DFT results

When the (100) surface of C38-type manganese aluminum germanide (9.6 Å slab) is calculated with DFT (PBEsol), the nearest-neighbor distance averaged over all atoms is 2.473 Å, the film thickness t from the outermost nuclear positions is 7.991 Å and the shortest interatomic distance d_min is 2.429 Å. When the (11-20) surface of Al2As3B [P3m1] (7.7 Å slab) is calculated with DFT (PBE), the nearest-neighbor distance averaged over all atoms is 2.260 Å, the film thickness t from the outermost nuclear positions is 6.678 Å and the shortest interatomic distance d_min is 2.057 Å. When the (11-20) surface of AgCo [P-6m2] (6.6 Å slab) is calculated with DFT-LDA, the nearest-neighbor distance averaged over all atoms is 2.401 Å, the film thickness t from the outermost nuclear positions is 5.613 Å and the shortest interatomic distance d_min is 2.172 Å. We ran PBE+D3(BJ) on a sheet of VPt2Se6 [C2/m] (2 layers) (remark: doubtful: the cells may differ in a second way, such as a distortion that only some of them made, so their differences needn't come from the stated change) and found that its nearest-neighbor distance averaged over all atoms is 2.476 Å, its height difference Δz between the highest and lowest atoms is 8.720 Å and its mean interlayer spacing ⟨d⟩ is 5.391 Å. We ran DFT (PBEsol) on a (010)-oriented film of GeLaPt2Si (approximately 11 Å in thickness, {100}-oriented in the parent tetragonal frame, scandium in place of the outermost lanthanum) and found that its nearest-neighbor distance averaged over all atoms is 2.537 Å, its height difference Δz between the highest and lowest atoms is 9.235 Å and its substituent–host NN distance in the slab is 2.779 Å. We ran DFT (PBEsol) on the (001) surface of Au2Cu [C2/c] (4.6 Å slab) and found that its nearest-neighbor distance averaged over all atoms is 2.661 Å, its film thickness t from the outermost nuclear positions is 2.409 Å and its shortest interatomic distance d_min is 2.597 Å. When the (100) surface of IrScSi3 [I4mm] (4.1 Å slab) is calculated with DFT (PBEsol), the nearest-neighbor distance averaged over all atoms is 2.448 Å, the film thickness t from the outermost nuclear positions is 2.333 Å and the shortest interatomic distance d_min is 2.353 Å. When a two-dimensional crystal of ordered TiNCl0.75Br0.25 [Fmm2] (2-layer) is calculated with r²SCAN+D3(BJ), the nearest-neighbor distance averaged over all atoms is 2.156 Å, the height difference Δz between the highest and lowest atoms is 13.33 Å and the mean interlayer spacing ⟨d⟩ is 7.962 Å. When the (0001) surface of Cu2Mn [P-3m1] (6.2 Å slab) is calculated with DFT-LDA (remark: doubtful), the nearest-neighbor distance averaged over all atoms is 2.430 Å, the film thickness t from the outermost nuclear positions is 4.132 Å and the shortest interatomic distance d_min is 2.430 Å. We ran DFT (PBE) on the (11-20) surface of δ-tungsten mononitride [P-6m2] (5.7 Å slab) and found that its nearest-neighbor distance averaged over all atoms is 2.106 Å, its film thickness t from the outermost nuclear positions is 4.132 Å and its shortest interatomic distance d_min is 2.087 Å. We ran DFT (PBEsol) on the (11-20) surface of CoFe2Mn [P3m1] (6.1 Å slab) (remark: doubtful) and found that its nearest-neighbor distance averaged over all atoms is 2.316 Å, its film thickness t from the outermost nuclear positions is 4.672 Å and its shortest interatomic distance d_min is 2.286 Å. We ran PBE+D3(BJ) on a two-dimensional crystal of 14H-cadmium iodide (3-layer) and found that its nearest-neighbor distance averaged over all atoms is 3.002 Å, its height difference Δz between the highest and lowest atoms is 17.20 Å and its mean interlayer spacing ⟨d⟩ is 6.861 Å. When the (100) surface of Co2HfSi2 [I4/mmm] (5.5 Å film) is calculated with DFT (PBEsol), the nearest-neighbor distance averaged over all atoms is 2.308 Å, the film thickness t from the outermost nuclear positions is 3.992 Å and the shortest interatomic distance d_min is 2.156 Å. When the (100) surface of B2CoNi [C2/m] (10.8 Å slab) is calculated with DFT (PBEsol), the nearest-neighbor distance averaged over all atoms is 1.935 Å, the film thickness t from the outermost nuclear positions is 9.169 Å and the shortest interatomic distance d_min is 1.800 Å. We ran DFT (r2SCAN) on a sheet of Sn6TeSSe10 and found that its nearest-neighbor distance averaged over all atoms is 2.694 Å, its height difference Δz between the highest and lowest atoms is 3.503 Å, its lattice parameter a is 6.656 Å, its unit-cell edge length b is 11.55 Å, its avg. distance from S to its 3 NNs is 2.602 Å and its avg. distance from Te to its 3 NNs is 2.908 Å. We ran DFT (PBE) on the (001) surface of Ge2O6Ti [C2] (17.6 Å slab) and found that its nearest-neighbor distance averaged over all atoms is 1.766 Å and its film thickness t from the outermost nuclear positions is 14.87 Å. We ran DFT (PBEsol) on a (100)-oriented film of Co2FeNi2 (thickness t ≈ 11 Å (ordered-cell indices), Pt substitution at the outermost Co sites) and found that its nearest-neighbor distance averaged over all atoms is 2.430 Å, its height difference Δz between the highest and lowest atoms is 10.14 Å and its substituent–host NN distance in the slab is 2.488 Å. We ran DFT (r2SCAN) on the (100) surface of AuSe2Tl [I-4m2] (5.5 Å slab) and found that its nearest-neighbor distance averaged over all atoms is 2.614 Å, its film thickness t from the outermost nuclear positions is 5.347 Å and its shortest interatomic distance d_min is 2.317 Å. We ran DFT (PBEsol) on the (100) surface of Si3C2Ge [I-4m2] (4.9 Å film) and found that its nearest-neighbor distance averaged over all atoms is 1.950 Å, its film thickness t from the outermost nuclear positions is 4.647 Å and its shortest interatomic distance d_min is 1.823 Å. We ran DFT (PBEsol) on the (11-20) surface of theta-TaN [P-6m2] (8.8 Å film) and found that its nearest-neighbor distance averaged over all atoms is 2.144 Å, its film thickness t from the outermost nuclear positions is 7.138 Å and its shortest interatomic distance d_min is 2.051 Å. We ran DFT (PBEsol) on the (010) surface of In2N4ScY [Cm] (8.3 Å slab) and found that its nearest-neighbor distance averaged over all atoms is 2.172 Å, its film thickness t from the outermost nuclear positions is 6.660 Å and its shortest interatomic distance d_min is 2.004 Å. When the (100) surface of FeNiSi2 [P21] (13.4 Å slab) is calculated with DFT (PBE) (remark: doubtful), the nearest-neighbor distance averaged over all atoms is 2.317 Å, the film thickness t from the outermost nuclear positions is 11.76 Å and the shortest interatomic distance d_min is 2.288 Å. We ran DFT (PBEsol) on the (100) surface of Si3CGe2 [I-4m2] (3.6 Å film) and found that its nearest-neighbor distance averaged over all atoms is 2.087 Å, its film thickness t from the outermost nuclear positions is 5.744 Å and its shortest interatomic distance d_min is 1.806 Å. We ran DFT (PBE) on the (11-20) surface of GaP [R-3m] (7.8 Å film) and found that its nearest-neighbor distance averaged over all atoms is 2.287 Å, its film thickness t from the outermost nuclear positions is 6.270 Å and its shortest interatomic distance d_min is 2.195 Å. We ran DFT (PBEsol) on the (010) surface of CoGeNiSi [P21/m] (8.1 Å slab) and found that its nearest-neighbor distance averaged over all atoms is 2.245 Å, its film thickness t from the outermost nuclear positions is 6.563 Å and its shortest interatomic distance d_min is 2.193 Å. When the (100) surface of molybdenum diphosphide [C2/m] (3.7 Å slab) is calculated with DFT (PBEsol), the nearest-neighbor distance averaged over all atoms is 2.421 Å, the film thickness t from the outermost nuclear positions is 1.854 Å and the shortest interatomic distance d_min is 2.420 Å. When the (11-20) surface of AsIn3NP [P3m1] (6.1 Å slab) is calculated with DFT (PBE), the nearest-neighbor distance averaged over all atoms is 2.366 Å, the film thickness t from the outermost nuclear positions is 4.978 Å and the shortest interatomic distance d_min is 2.095 Å. We ran DFT (PBEsol) on the (010) surface of B4Ta3 [Immm] (4.9 Å slab) and found that its nearest-neighbor distance averaged over all atoms is 2.022 Å, its film thickness t from the outermost nuclear positions is 3.231 Å and its shortest interatomic distance d_min is 1.774 Å. When the (110) surface of CGeSi2 [Pmn21] (12.7 Å slab) is calculated with DFT (PBE), the nearest-neighbor distance averaged over all atoms is 2.012 Å, the film thickness t from the outermost nuclear positions is 11.05 Å and the shortest interatomic distance d_min is 1.816 Å. When a (010) film of WGeSi (about 8 Å thick ({001} on the underlying tetragonal axes), with Pd for the outermost Ge) is calculated with DFT (PBE), the nearest-neighbor distance averaged over all atoms is 2.621 Å, the height difference Δz between the highest and lowest atoms is 7.186 Å and the substituent–host NN distance in the slab is 2.802 Å. We ran DFT (PBEsol) on the (100) surface of Ni2Si2Y [I4/mmm] (7.9 Å slab) and found that its nearest-neighbor distance averaged over all atoms is 2.365 Å, its film thickness t from the outermost nuclear positions is 6.151 Å and its shortest interatomic distance d_min is 2.202 Å. We ran DFT (r2SCAN) on the (110) surface of C3Hf2Ti [I4/mmm] (9.1 Å slab) and found that its nearest-neighbor distance averaged over all atoms is 2.199 Å, its film thickness t from the outermost nuclear positions is 6.879 Å and its shortest interatomic distance d_min is 2.092 Å.